{"compound": "Mn6SbO12", "space_group": "R-3", "method": "r2SCAN+U", "rms thermal displacement of Mn atoms parallel to c at 298 K [angstrom]": 0.078, "root-mean-square displacement of manganese perpendicular to the c axis at 298 K [angstrom]": 0.068, "rms thermal displacement of Sb atoms parallel to c at 298 K [angstrom]": 0.066, "root-mean-square displacement of antimony perpendicular to the c axis at 298 K [angstrom]": 0.057, "rms thermal displacement of O atoms parallel to c at 298 K [angstrom]": 0.088, "root-mean-square displacement of oxygen perpendicular to the c axis at 298 K [angstrom]": 0.084}
{"compound": "CuAsO3", "space_group": "R-3", "method": "HSE06 + spin-orbit coupling", "undoped a-axis Seebeck coefficient at 600 K [uV/K]": -573, "undoped a-axis Seebeck coefficient at 900 K [uV/K]": -371, "intrinsic Seebeck coefficient along the c axis at 600 K [uV/K]": -534, "intrinsic Seebeck coefficient along the c axis at 900 K [uV/K]": -353}
{"compound": "orthorhombic-I HfO2", "space_group": "Pbca", "method": "r2SCAN", "vibrational Helmholtz energy A_vib at 50 K [meV per atom]": 68, "vibrational Helmholtz energy A_vib at 100 K [meV per atom]": 67, "vibrational Helmholtz energy A_vib at 200 K [meV per atom]": 59, "vibrational Helmholtz energy A_vib at 298 K [meV per atom]": 43, "vibrational Helmholtz energy A_vib at 600 K [meV per atom]": -40, "vibrational Helmholtz energy A_vib at 1000 K [meV per atom]": -205}
{"compound": "DyO2H2Cl", "space_group": "P2_1/m", "system": "negative charge carriers (e⁻)", "method": "HSE06", "thermopower S with 1e+18 carriers/cm³ at 300 K [uV/K]": -484, "thermopower S with 1e+19 carriers/cm³ at 300 K [uV/K]": -288, "thermopower S with 1e+20 carriers/cm³ at 300 K [uV/K]": -118, "thermopower S with 1e+21 carriers/cm³ at 300 K [uV/K]": -38}
{"compound": "ZnAu2Mn", "space_group": "Fm-3m", "method": "r2SCAN", "Mn local moment [μB]": 4.17, "Au local moment [μB]": 0.04}
{"compound": "In2CaBa2O6", "space_group": "I4/mmm", "method": "r2SCAN + spin-orbit coupling", "undoped a-axis Seebeck coefficient at 900 K [uV/K]": -374, "intrinsic Seebeck coefficient along the c axis at 900 K [uV/K]": -915}
{"compound": "Ti2Zn2SrO7", "space_group": "Imm2", "method": "r2SCAN", "electronic dielectric constant": 4.49, "ε_ion": 14.1, "refractive index n": 2.12, "linear birefringence": 0.209, "sub-bandgap reflectance": 0.129, "electronic dipole polarizability [Å³ per formula unit]": 18.7}
{"compound": "B2 RuTi", "method": "r2SCAN + spin-orbit coupling", "remark": "The undoped crystal's own electrons and holes change the coefficient by 10 μV/K or more up to 10²¹ per cm³ at 300 K, up to 10²¹ at 600 K and up to 10²¹ at 900 K, and the second set's often at heavier doping and lower temperature too. Those values hang on the overlap, and on giving electrons and holes the same relaxation time. HSE06 gives these bands no gap", "intrinsic charge-carrier density (ni, 300 K) [cm⁻³]": 3.6e+21, "intrinsic charge-carrier density (ni, 600 K) [cm⁻³]": 3.6e+21, "intrinsic charge-carrier density (ni, 900 K) [cm⁻³]": 3.7e+21}
{"compound": "PdMnO4", "space_group": "C2/m", "method": "r2SCAN+U+rVV10", "maximum phonon frequency [cm^-1]": 658, "highest LO phonon frequency at Γ [cm^-1]": 658, "phonon band center [cm^-1]": 430, "Debye characteristic temperature from the first moment of the phonon spectrum [K]": 826, "largest phonon band gap [cm^-1]": 7, "zero-point energy [meV per atom]": 80.0}
{"compound": "CsGeTaS5", "space_group": "P-1", "method": "r2SCAN+rVV10", "Ge–S nearest-neighbor distance [angstrom]": 2.19, "Ta–S nearest-neighbor distance [angstrom]": 2.32, "Cs–S nearest-neighbor distance [angstrom]": 3.51}
{"compound": "MnK2S2", "space_group": "Ibam", "system": "at 300 kelvin", "method": "r2SCAN+rVV10", "lattice thermal conductivity [W/(m·K)]": 2.0, "lattice thermal conductivity κ_pure of isotopically pure material [W/(m·K)]": 2.0, "phonon thermal conductivity for a grain size of 100 nm [W/(m·K)]": 1.6, "phononic thermal diffusivity [mm²/s]": 1.3, "heat capacity at constant volume (Cv) [MJ/(m³ K)]": 1.49, "heat-capacity-weighted anharmonic linewidth-to-frequency ratio in percent": 3.0}
{"compound": "FeSeO4F", "space_group": "P-1", "system": "at 600 kelvin", "method": "r2SCAN+U", "intragranular κ_lat along the a axis (grain size 100 nm) [W/(m·K)]": 1.7, "κL along b in a single 100 nm grain [W/(m·K)]": 1.6, "intragranular κ_lat along the c axis (grain size 100 nm) [W/(m·K)]": 1.8}